Crystal; Symmetry; Method; Remark; Energy of mixing from Ni3Co and Pt3Co in the Pm-3m structure [meV/atom]
tetragonal NiPt2Co; P4/mmm; EAM (force field); doubtful: the cell and its end members may not have kept one structure; -87.63